Computed values

transition-state theory on r2SCAN+rVV10 run on amorphous HfO₂ with 6.7×10¹⁴ OH/cm², reaction O-H* + Ge2H6 → O-GeH3* + GeH4, 1.19 nm² supercell, gas pressure 10 Pa (remark: not checked against measurements; one patch of a glass that a learned potential made) finished: Arrhenius activation energy for product desorption into the gas phase at 250 °C = 0.32 eV, base-10 logarithm of the Arrhenius A factor for release of the gaseous product from the surface, in s⁻¹, at 250 °C = 14.0, decadic logarithm of the rate constant for release of the gaseous product from the surface in s⁻¹ at 250 °C = 10.9